Task: estimate the DFT (LDA) result for monoclinic In5 Se1 (space group Cm).
Answer: density of states N(E) averaged over approximately E$_F$ ± 0.2 eV 0.379 states/eV per atom

Q: What does rVV10 give for the Cl$_{S}$ defect (site 6 of 7) in monoclinic Ge1 S7 Sb4 (space group P2$_1$/m) (substitution level 1/28) (remark: doubtful)?
A: The ΔE$_{sub}$ is -0.13 eV.

Task: estimate the DFT (r2SCAN) result for rhombohedral Co3 Zn1 (11-20) (space group R-3m) (5.0 Å thin film).
Answer: γ$_{surf}$ 2.11 J/m2

Task: estimate the vdW-DF3-opt1 result for orthorhombic O4 Pb3 (100) (space group Pbam) (17.0 Å thin film).
Answer: VBM depth below vacuum 6.22 eV

Task: estimate the DFT (r2SCAN) result for the (100) surface of In2GaAs2Sb (space group I-4m2) (10.7 Å film).
Answer: calculated minimum direct energy gap 0.659 eV

Task: estimate the r²SCAN+rVV10 result for the (100) surface of W4Mn (space group I4/m) (3.4 Å film) (remark: doubtful: it includes the strain energy of another functional's geometry).
Answer: γ$_{surf}$ 3.56 J/m2

Task: estimate the optB88-vdW result for the Sb$_{Sn}$ defect (next to 1 Pt and 1 Sn) in triclinic Pt1 Sn3 Sr3 (space group P-1) (substitution level 1/12).
Answer: density of states N(E) averaged over approximately E$_F$ ± 0.4 eV 0.438 states/eV per atom

Task: estimate the DFT (r2SCAN) result for tetragonal As4 Be1 Mg1 Sn2 (100) (space group I-4) (5.8 Å thin film).
Answer: γ$_{surf}$ 0.79 J/m2

Task: estimate the DFT-PBEsol result for triclinic Hg11 Li1 Se6 Te6 (space group P1) (distant dopant pair) (remark: doubtful: the reference from which the result counts may be unsound).
Answer: E(pair) − E(isolated defects) 0.429 eV

Q: What does BEEF-vdW give for orthorhombic Ge1 O1 Sr3 (001) (space group Pnma) (14.1 Å thin film)?
A: The VBM depth below vacuum is 2.21 eV.

Q: What does DFT (r2SCAN) give for monoclinic Ta5 Ti1 (space group P2$_1$/m)?
A: The shortest interatomic distance d$_{min}$ is 2.813 angstrom.

Task: estimate the DFT (r2SCAN) result for Ag3Te (space group I4/mmm).
Answer: calculated bandgap 0.00 eV